| compound | space group | functional | formation energy per atom [eV per atom] |
|---|---|---|---|
| VMg3Rb4F12 | Im-3m, No. 229 | r²SCAN+U | -3.4 |
| Pt6NbTi5 | Cmmm, No. 65 | r2SCAN meta-GGA | -0.9 |
| Sn3ZnLa4 | Pmm2, No. 25 | r2SCAN meta-GGA | -0.8 |
| Zn3CuFe | P2_1/m, No. 11 | r2SCAN meta-GGA | 0.0 |
| C10H8N4S | P3_221, No. 154 | r²SCAN+rVV10 | 0.1 |
| Pd5GeSb | P4/mmm, No. 123 | r2SCAN meta-GGA | -0.5 |
| Pt5CaP | P4/mmm, No. 123 | r2SCAN meta-GGA | -0.7 |
| SrGeVO5 | C2/c, No. 15 | r²SCAN+U | -2.6 |